crystal & space group & system & functional & remark & energy of formation [eV] \\
\hline
tetragonal Y$_2$Pd$_6$B & P4/mmm, No. 123 & neutral yttrium monovacancy (V$_\text{Y}$), 36-site supercell, all Δμ = 0 relative to the elemental phases & GAM & doubtful: it includes the strain energy of another functional's geometry & 2.45 \\
Sc3Co2Pd & P4/mmm & neutral Sc-on-Co antisite, 24-atom cell, from the pure elements & r2SCAN & - & 2.14 \\
triclinic Y$_2$Cu$_2$P$_3$ & P-1, No. 2 & neutral phosphorus antisite on the copper site (P$_\text{Cu}$) (site 2 of 2), 28-site supercell, all Δμ = 0 relative to the elemental phases & AM05 & doubtful: it includes the strain energy of another functional's geometry & 1.99 \\
rhombohedral Ga$_6$AlAs$_6$Sb & R3m, No. 160 & neutral gallium monovacancy (V$_\text{Ga}$) (site 6 of 6), 42-site supercell, all Δμ = 0 relative to the elemental phases & r²SCAN+D3(BJ) & - & 2.49 \\
hexagonal SrPd$_2$In & P6$_3$/mmc, No. 194 & neutral strontium monovacancy (V$_\text{Sr}$), 32-site supercell, all Δμ = 0 relative to the elemental phases & PBEsol & doubtful & 3.57 \\
tetragonal RuCo$_2$CuAl$_4$ & P4/mmm, No. 123 & neutral cobalt monovacancy (V$_\text{Co}$) (site 1 of 2), 32-site supercell, all Δμ = 0 relative to the elemental phases & BEEF-vdW & - & 1.20 \\
rhombohedral BaCaRu$_2$O$_8$ & R-3, No. 148 & neutral hydrogen interstitial (H$_\text{i}$), 36-site supercell, all Δμ = 0 relative to the elemental phases & PBEsol & doubtful & -1.34 \\
trigonal In$_5$AlAs$_5$Sb & P3m1, No. 156 & neutral indium interstitial (In$_\text{i}$), 36-site supercell, all Δμ = 0 relative to the elemental phases & TPSS & doubtful: it includes the strain energy of another functional's geometry & 2.15 \\
orthorhombic BiTaO$_4$ (bismuth tantalate) & Pnc2, No. 30 & neutral tantalum monovacancy (V$_\text{Ta}$), 24-site supercell, all Δμ = 0 relative to the elemental phases & SCAN & doubtful: it includes the strain energy of another functional's geometry & 15.49 \\
Zr2PtPdCu2In2 & P-4m2 & neutral In-on-Pd antisite, 32-atom cell, from the pure elements & HSE06 & doubtful: it includes the strain energy of another functional's geometry & 2.22 \\
orthorhombic FrAgS & Cmcm, No. 63 & neutral francium interstitial (Fr$_\text{i}$), 24-site supercell, all Δμ = 0 relative to the elemental phases & GAM & doubtful: it includes the strain energy of another functional's geometry & 3.54 \\
monoclinic MgPtAu$_6$ & C2/m, No. 12 & neutral gold antisite on the platinum site (Au$_\text{Pt}$), 32-site supercell, all Δμ = 0 relative to the elemental phases & r2SCAN & - & 0.19 \\